## BaMgSe2 [P6_3/mmc]
DFT-PBEsol results
lowest zone-center optical phonon frequency (negative if imaginary): 48.52 1/cm
ε_∞ (isotropic average): 6.539
directionally averaged long-wavelength refractive index: 2.557

## ordered In0.4Ga0.4Al0.2As [I-4m2], +1.6% (001) biaxial strain
DFT-PBEsol results
calculated min. direct gap: 0.197 eV

## ordered Pb2SnSTe0.5Se1.5 [C2]
DFT-PBEsol results
remark: doubtful: it relaxed to a cell whose proportions differ from the given one's by over 8%
formation energy: -0.5 eV/atom

## ordered Ba0.5Sr0.5Te [R-3m], uniaxial strain ε = +3% along [11-20]
PBEsol+D3 results
strain energy per atom: 3.982 meV/atom
axial stress under uniaxial loading (tensile positive): 1.146 GPa